Simulation summary

MgZnO2 (Pmc21) with Sb on 3.12% of the Mg sites (6.6×10²⁰ cm⁻³) (ordered alloy, periodic array of neutral dopants, at the undoped r2SCAN lattice, no spin-orbit coupling) was studied in LAK on r2SCAN geometries (remark: not checked against measurements), where its Fermi energy referenced to the CBM (RBA, dopant-free host, same electron density) equals 0.740 eV and its N(EF) of the undoped host with rigid bands filled to the same electron concentration equals 1.6e+21 per eV per cm³.
Within r2SCAN+rVV10, one HCl molecule in amorphous GeSe2 network (energetically preferred site in one glass model, centered 3.35 Å from the nearest atom of the unperturbed network, closest approach H–Se at 2.35 Å, guest at rest) (remark: a learned potential made the glass) is found to have a QTAIM charge of the molecule of -0.06 e, a length of the intramolecular bond (r_intra) of 1.307 Å, a greatest distance moved by any atom of the glass of 0.17 Å and a strain energy of the glass network of 0.05 eV.
a nitrogen dangling bond with two Ga neighbours and one Al neighbour plus an added H atom, near the interface of Si3N4 grown on the polar faces of Al0.25Ga0.75N (depth 1.1 Å in the Al0.25Ga0.75N, N-polar (000-1) face against Si3N4, interface 2) was studied in r2SCAN (remark: one site in one model; this method missed its lab check), where its N–H interatomic distance, q = 0 equals 1.023 Å, its harmonic N-H stretch wavenumber, charge state 0 equals 3405 cm⁻¹, its fundamental N-H stretch frequency (anharmonic), charge state 0 equals 3254 cm⁻¹, its harmonic N–deuterium stretch wavenumber, q = 0 equals 2488 cm⁻¹ and its anharmonic ν(N-D), q = 0 equals 2407 cm⁻¹.
Within HSE06, Sc on Si's site next to a vacancy of Si in 4H-SiC in P63mc (on the hexagonal site of Si and the quasi-cubic site of Si, net spin 3 μB at charge -2 and 2 μB at charge -3) (remark: the same atoms are lower as another defect; the spin is unsure; the pair isn't bound at some charges) is found to have a (3-/2-) thermodynamic transition level above the valence band edge of 2.60 eV and a (3-/2-) thermodynamic transition level below the conduction band edge of 0.54 eV.
Within rev-vdW-DF2, Ni-substituted hexagonal MoSi2(10-11) (one Mo site, 1.7 Å below the Si-terminated surface) is found to have a z(Ni) − z(top atoms of clean surface) of -2.04 Å, a Ni off-centering distance of 0.38 Å, a shortest Ni–Si distance of 2.35 Å, a net charge on nickel (Bader partitioning) of -0.31 e and a largest atomic displacement in the host lattice of 0.34 Å.
Within HSE06, platinum at an interstitial site in wurtzite zinc oxide in No. 186 (remark: a lower state may be missing; this method missed its lab check on levels) is found to have a FWHM at room temperature of the luminescence from hole capture by a centre of charge 0 of 0.53 eV.
Within r2SCAN-D4//ωB97X-D3(BJ), the pre-reaction complex of the gas-phase protolysis W(OH)3Br2 + H2O → W(OH)4Br + HBr (spin-1/2 state) (remark: not checked against measurements; strong spin-orbit coupling is left out) is found to have a ΔH_298 with respect to the isolated reactants of -64.2 kJ mol⁻¹.
Within r2SCAN+rVV10, a zero-bias MIM junction of FE Hf0.5Zr0.5O2(001) (Pca2_1) with W(110) on both sides (8 cation planes thick, ordered alloy, bcc W strained to fit the film, abrupt single-domain model, polarization counted from cubic fluorite, with Hf in place of all the outermost cations at its top interface, polarized away from the top interface, planes counted from the interface that the polarization points away from) (remark: not checked against measurements) is found to have a PDOS of cation plane 7 at the Fermi level of 0.0079 per eV per cation and a PDOS of cation plane 8 at the Fermi level of 0.21 per eV per cation.
Al(C2H5)2Cl* on Al-terminated NiAl(100) was studied in optB88-vdW//rev-vdW-DF2 (remark: the same calculation in rev-vdW-DF2 missed its lab check on binding energies; some starts fell apart, so it may be short-lived), where its adsorption free energy in the harmonic approximation at 200 °C and 10 Pa equals -0.79 eV, its adsorption free energy in the harmonic approximation at 300 °C and 10 Pa equals -0.51 eV and its adsorption free energy in the harmonic approximation at 400 °C and 10 Pa equals -0.24 eV.
Within r2SCAN, W impurity in iridium monosilicide in No. 62 (chemical-potential range limited by precipitation of the pure elements or by vacancies forming spontaneously, without other compounds as competing phases) (remark: this method missed its lab check; this route is in doubt) is found to have an activation energy for Ir-vacancy-mediated diffusion at equilibrium under Ir-rich conditions, referenced to the most stable site of 5.59 eV and an equilibrium activation energy Q for diffusion via Ir vacancies in the Si-rich limit, measured from its lowest-energy site of 3.32 eV.
A C atom (in C4F5; bonded to 2 F and C) of reacted hexafluorobutadiene (split into C4F5 (on Mg and O) and F (on Mg)) on clean MgO(100) surface (areal coverage of 0.71 per square nanometer) was studied in PBEsol ΔSCF on r2SCAN+rVV10 geometries (remark: its lab check passed, but had no case like this; other products may be lower; less sure, as electrons probably drifted into a level that the hole pulls down), where its EB(C 1s) (adsorbate-free surface E_vac = 0, calibrated to one experimental line) equals 294.25 eV.
An O atom (bonded to 3 In; 3.22 Å from the defect) at interstitial H (charge -1; as a hydroxyl; nearest metals In at 2.4 Å, Zn at 2.4 Å, In at 2.5 Å, Ga at 2.6 Å and In at 3.1 Å) in amorphous In-Ga-Zn-O (In:Ga:Zn = 3:2:1) was studied in LAK on r2SCAN geometries (remark: such values missed their lab check; a learned potential made the glass; metals trap two of the electrons, and in HSE06 such forms are almost never as stable as charge +1), where its ¹⁷O NMR quadrupolar coupling parameter C_Q equals 5.29 MHz.
Within optB88-vdW//rev-vdW-DF2, ring opening of adsorbed cyclo[CCCHCHCCHCHCH] to CHCHCCCHCHCCH* on Rh(100) (remark: not checked against measurements) is found to have a ΔE_rxn (species adsorbed separately) of -1.09 eV.
B migration by the interstitial mechanism in Ta in P42/mnm (in the fastest direction, within the (001) plane, under 1 bar each of B2H6 and H2, as if the solution stayed dilute and no compound formed) was studied in r2SCAN + harmonic transition-state theory (remark: this method missed its lab check on diffusivities; beyond the dilute limit, so only a formal value), where its base-10 logarithm of the permeability in atoms per meter per second at 100 °C equals 19.8, its base-10 logarithm of the permeability in atoms per meter per second at 400 °C equals 23.4 and its base-10 logarithm of the permeability in atoms per meter per second at 800 °C equals 25.2.
Within LAK on r2SCAN geometries, a Zn atom (bonded to 4 O; 1.97 Å from the defect) at an O vacancy (charge 0; the missing O was bonded to 1 In and 2 Zn; nearest metals Zn at 1.9 Å, Zn at 2.0 Å, Ga at 2.7 Å, In at 2.7 Å and Zn at 3.5 Å) in amorphous In-Ga-Zn-O (In:Ga:Zn = 1:1:2) (remark: such values missed their lab check; a learned potential made the glass) is found to have a nuclear quadrupole coupling constant C_Q of ⁶⁷Zn of 21.2 MHz.
the aqueous cleavage of the Al-O bond of [Al(OH)3-OSi(OH)3]⁻ (a cluster model of a silicate of Al) by OH⁻ (3 further explicit waters, etchant at 1 mol/L, hydrolysis) was studied in PBE0-D3(BJ)/SMD//B3LYP-D4 (remark: this method missed its lab check; continuum solvation is poor at so high a charge; includes the metal's uptake of water; the metal may hold too few waters; forms with a further bridge, which can be much lower, were left out), where its free energy of the product complex with respect to the isolated reactants at 25 °C equals 8.8 kJ mol⁻¹.
Within LAK on r2SCAN geometries, an In atom (bonded to 5 O; to 6 O without the defect; 3.23 Å from the defect) at interstitial H (charge +1; as a hydroxyl; nearest metals In at 2.6 Å, In at 2.6 Å, In at 2.6 Å, In at 2.8 Å and In at 3.2 Å) in amorphous In-Ga oxide (In:Ga = 3:1) (remark: such values missed their lab check, which had only other elements; a learned potential made the glass; includes a lasting rearrangement of the glass) is found to have a ¹¹⁵In nuclear quadrupole coupling constant (C_Q) of -354 MHz.
Within PBEsol ΔSCF on HSE06 geometries, a C atom (bonded to 2 H at 1.08 to 1.10 Å and 2 Si at 1.95 to 1.98 Å; bonded to the added H; 0.7 Å into the amorphous SiO2 from the interface at the Si face (0001) of 4H-SiC) at interstitial H (charge +1; 1.1 Å into the amorphous SiO2 from the interface at the Si face (0001) of 4H-SiC) in a stack of SiO2 on the (0001) and (000-1) surfaces of 4H-SiC (remark: atoms' shifts narrowly missed their lab check; one small model of the interface) is found to have a defect-induced shift in the C 1s binding energy of the same atom of 0.44 eV, a C 1s core-level shift in the initial-state approximation, with respect to the same atom in the absence of the defect of -0.05 eV and a ΔEB^final(C 1s), screening term only, vs. the same atom without the defect of 0.49 eV.
F absorbed interstitially just beneath the NiSi(010) surface with Ni/Si termination (cell axes ordered b < a < c, 10.4 atoms/nm² of F (6 per cell), weakest-bound adatom at its most stable site with depth 2.15–4.3 Å, remaining adatoms on the surface) was studied in rev-vdW-DF2 (remark: a whole plane shifted sideways, so it may depend on the slab's size; metastable, as a structure with a displaced host atom lies lower), where its lowest of the three F normal-mode frequencies in a rigid host equals 183 cm⁻¹, its middle of the three vibrational frequencies of F (host atoms fixed) equals 263 cm⁻¹ and its wavenumber ν̃ of the highest of three localised fluorine vibrations in a static lattice equals 532 cm⁻¹.
Within optB86b-vdW, single-layer H-MoTe2 atop a polar single layer of α-In2Se3-structured Ga2S3 (1×1 on 1×1 cells, the polar layer strained to fit, as the polar layer's dipole switches from away from H-MoTe2 to toward it) (remark: not checked against measurements; sensitive to the choice of valence shells) is found to have an energy change ΔE of 1.76 meV/Å².
Within HISS, oxygen vacancy (V_O) in the vicinity of the Al2SiO5/GaN(0001) interface (3.0 Å into the amorphous Al2SiO5 from interface 1, the Ga face, (0001), of GaN against Al2SiO5, total charge 0, reaction: the O vacancy + H2 → 2 H on its cations) (remark: one path at one site in one model; may include a change elsewhere in the stack; not checked against measurements) is found to have an initial-state energy relative to the isolated neutral site and gas-phase H2 of 0.39 eV, an apparent reaction barrier measured from the isolated neutral site and gaseous H2 of 1.22 eV and an energy change from the isolated neutral site and gaseous H2 to the final state of -0.27 eV.
Within r2SCAN with HSE06 band edges, an aluminum-for-lanthanum substitution in C-type lanthanum oxide (24d Wyckoff site with 6 oxygen neighbors, average site–O distance 2.45 Å) (remark: the carriers may be the host's own; r2SCAN misplaces the host's 4f levels; a charge may not be stable; the host's gap may be too narrow; the carriers probably lie mostly on the host's atoms) is found to have a (0/2+) thermodynamic transition level above the valence band edge of 1.09 eV and a (0/2+) thermodynamic transition level below the conduction band edge of 3.84 eV.
Interstitial silver diffusion in zircon-type hafnium silicate (path: the lowest for long-range travel along one line, charge 0) was studied in r2SCAN (remark: a rival form or path lies close; the supercell may bias an open shell's anisotropy; not checked against measurements), where its rate of change of the diffusion barrier with equibiaxial tensile strain in the (001) plane equals 31 meV/% and its change in migration barrier per unit tensile strain, uniaxial stress along [100] equals 15 meV/%.
Within r2SCAN, an In atom (bonded to 5 O; 2.93 Å from the defect) at an O vacancy (charge +2; the missing O was bonded to 1 In and 2 Ga; nearest metals Ga at 2.1 Å, Ga at 2.2 Å, In at 2.9 Å, In at 3.3 Å and Ga at 3.4 Å) in non-crystalline In-Ga oxide of metal composition In:Ga = 1:2 (remark: not checked against measurements; a learned potential made the glass; without the cell's charged background, about 0.2 eV higher per unit of positive charge; with the core hole its sign may differ) is found to have an initial-state In 1s binding energy relative to the average for indium in the defect-free film of 0.56 eV and an initial-state In 1s core-level shift (CLS) from the same atom's binding energy in the pristine structure of 0.62 eV.